Q: What does DFT (PBEsol) give for L12 FePd3 [Pm-3m] (remark: without LO-TO splitting)?
A: The highest-frequency Γ mode without LO–TO splitting is 226 cm⁻¹.

Task: estimate the MACE-MPA-0 (machine-learned potential) result for trigonal Ta3MoZn2C2 [P3m1].
Answer: Voigt–Reuss–Hill shear modulus 92.53 GPa, polycrystalline Young's modulus (Hill) 237.7 GPa, elastic tensor component C11 319.2 GPa, elastic tensor component C12 133.8 GPa, elastic tensor component C13 127.6 GPa and elastic tensor component C33 249.6 GPa